Task: estimate the r2SCAN+D3(BJ) result for a 2D slab of Mg1 O8 Pt3 in R-3m (2 layers thick).
Answer: work function φ 7.60 eV

Q: What does PBEsol give for Au1 Zr8(100) surface in I4/mmm (19.1 Å slab)?
A: The work function φ is 3.45 eV.

Q: What does HSE06 give for Ag1 Au6 In2(100) surface in P4_2/mnm (17.8 Å slab)?
A: The work function φ is 4.43 eV.

Q: What does HSE03 give for Ag3 Cu1 La4(110) surface in P4/mmm (7.8 Å slab)?
A: The work function φ is 2.94 eV.